Calculations on the (001) surface of Sr2IrIn8 (P4/mmm) (ending in SrIn over 2 In) with r2SCAN yield a work function Φ of 2.89 eV. Calculations on a (001)-oriented Y3Ir2 surface (I4/mcm, no. 140) (a half layer of YIr termination above 4 Y) with r2SCAN yield a work function Φ of 3.04 eV. With r2SCAN with HSE06 band edges, we obtain for a hydrogen interstitial in α-PbO2-type MgF2 a (+/−) level relative to the valence band maximum of 7.02 eV and a (+/−) level's depth below the conduction band minimum of 2.64 eV. Calculations on oxygen-site nitrogen paired with germanium-site silicon in argutite (GeO2) with r2SCAN yield a metastable (3+/2+) level relative to the valence band maximum of 0.25 eV, a metastable (2+/+) level relative to the valence band maximum of -0.35 eV and a metastable (+/0) level relative to the valence band maximum of -0.66 eV. Calculations on a (110)-oriented ordered Mg0.5Hg0.25Cd0.25S surface (I-42m, no. 121) (HgCdS2 termination above Mg2S2, from the bulk band edges) with HSE06 yield an electron affinity (EA) of 4.45 eV. Calculations on a (111)-oriented Fe5B2 surface (Cmmm, no. 65) (B termination above Fe) with r2SCAN yield an out-of-plane displacement of outer boron atoms (positive away from the slab centre) of -0.02 Å. With HSE06, we obtain for Te vacancy in MgCdTe2 (Cm) (site 2a at 0.31 0 0.44) (remark: further charges may be stable) a (2+/0) level relative to the valence band maximum of 1.32 eV, a (2+/0) level's depth below the conduction band minimum of 1.07 eV, a (0/2−) level relative to the valence band maximum of 2.06 eV and a (0/2−) level's depth below the conduction band minimum of 0.33 eV. Calculations on oxygen-site chlorine in cation-ordered rock-salt Li3NbO4 (Wyckoff position 24g (0.12, 0.12, 0.64)) with r2SCAN with HSE06 band edges yield a full width at half maximum of the emission band at 300 K for hole capture at charge 0 of 0.72 eV. With r2SCAN, we obtain for a random mixed crystal of Cu3As0.625Sb0.375Se4 (I-42m, no. 121) a ⟨dNN(As–Se)⟩ of 2.47 Å and a ⟨dNN(Sb–Se)⟩ of 2.59 Å. With r2SCAN with HSE06 band edges, we obtain for a copper interstitial in anhydrite II (CaSO4) (in the growth limit that most favours this defect) (remark: further charges may be stable) a formation energy for EF in the middle of the band gap of 3.08 eV. Calculations on the Ge–Mn antisite pair in Mn2GeS4 (Pnma, no. 62) (charge: 0) with r2SCAN yield an energy required to interchange two atoms on nearby lattice sites of 1.53 eV. With HSE06, we obtain for the sulfur vacancy in GaPSeS3 (P1, no. 1) (1a (0.36, 0.86, 0.26)) a (2+/+) level relative to the valence band maximum of 0.61 eV, a (2+/+) level's depth below the conduction band minimum of 2.52 eV, a (+/0) level relative to the valence band maximum of 0.64 eV, a (+/0) level's depth below the conduction band minimum of 2.50 eV, a (0/−) level relative to the valence band maximum of 2.31 eV and a (0/−) level's depth below the conduction band minimum of 0.82 eV. With HSE06, we obtain for a (10-10)-oriented YAl3Cl12 surface (P3_112, no. 151) (2 Cl termination above 2 Cl (out of YCl2), 2 Al, 2 Cl, 2 Cl, 2 Cl and Y2Cl6, from the bulk band edges) an electron affinity (EA) of 3.77 eV. Calculations on the (10-10) surface of YScZn2Sn2 (P63/mmc) (ending in 0.5 Sc (out of YSc) over Zn (out of ZnSn), Sn (out of ZnSn), YSc0.5 (out of YSc) and ZnSn) with r2SCAN yield a work function Φ of 3.48 eV. With r2SCAN, we obtain for the (110) surface of TbV4Fe8 (I4/mmm) (ending in 2 Fe over 2 V and, on the other side, ending in TbFe2 over 2 Fe) an average surface energy of 2.24 J/m2 and an average isotropic surface stress (positive = tensile) of 1.5 N/m. Calculations on carbon-site oxygen paired with silicon-site titanium in 4H-SiC (P6_3mc, no. 186) with HSE06 yield a binding energy (positive means attraction) for p-type limit, EF = Ev of 0.89 eV, a binding energy (positive means attraction) for EF = Ev + Eg/2 of 0.89 eV, a binding energy (positive means attraction) for n-type limit, EF = Ec of 1.89 eV and a binding energy (positive means attraction) for neutral defects of 1.49 eV. With r2SCAN with HSE06 band edges, we obtain for zinc-site lithium in ZnAl10O16 (R3m, no. 160) (in the growth limit that most favours this defect) (remark: further charges may be stable) a formation energy (charge +1, Fermi level at VBM) of 2.25 eV, a formation energy (charge 0, Fermi level at VBM) of 1.79 eV and a formation energy (charge -1, Fermi level at VBM) of 3.21 eV. Calculations on interstitial platinum diffusion in ordered zinc-blende In0.5Ga0.5As (P-4m2, no. 115) (q = +1, unpaired electrons: 1) with r2SCAN (remark: The search reached its limit of time before it had tried every likely hop, so a lower path is likelier than usual) yield a barrier to migration along, but not necessarily only along, [1 -1 0] of 0.74 eV and a 3D migration energy Em (upper bound) of 0.80 eV. Calculations on bismuth on the arsenic site in ordered Ca3BiAs0.5P0.5 (P2_1/c, no. 14) (in the growth limit that most favours this defect) with r2SCAN+rVV10 with HSE06 band edges yield a formation energy for EF in the middle of the band gap of 0.77 eV. With HSE06, we obtain for a (10-14)-oriented NaTmS2 surface (R-3m, no. 166) (S termination above NaTm, from the bulk band edges) (remark: 4f levels left out) an electron affinity (EA) of 2.56 eV. Calculations on a random mixed crystal of Fe0.5Bi1.5S3 (P1, no. 1) with r2SCAN+rVV10 (remark: The cell didn't keep the structure that is given, since its atoms moved up to 1.2 Å from their sites, so its values are those of a distorted form) yield a formation energy of -0.39 eV per atom. Calculations on F on Se's site in RuAsSe (P21) (site 2a at 0.35 0.88 0.88) with r2SCAN with HSE06 band edges yield a ZPL for capture of a valence-band hole (initial charge state 0) of 0.87 eV, a reorganisation energy λ for hole capture by a centre of charge 0 of 0.28 eV, a mean phonon energy ħω for hole capture at q = 0 of 15 meV, a Huang–Rhys factor S (lower bound, hole capture, q = 0) of 19.4, a classical activation barrier to radiationless hole capture at a centre of charge 0 of 0.31 eV and a peak emission energy Eem for hole capture at charge 0 (if radiative) of 0.59 eV. Calculations on germanium-site tin paired with a hydrogen interstitial in zinc-blende Si0.5Ge0.5 (compositionally ordered alloy) with HSE06 yield a metastable (0/−) level relative to the valence band maximum of 0.38 eV and a metastable (0/−) level's depth below the conduction band minimum of 0.71 eV. Calculations on the neutral nitrogen vacancy in ordered Sc0.125Ga0.875N (Cm, no. 8) (4b position, fractional coordinates (0.03, 0.26, 0.18), nitrogen-rich conditions) with r2SCAN yield an E_f of 3.52 eV.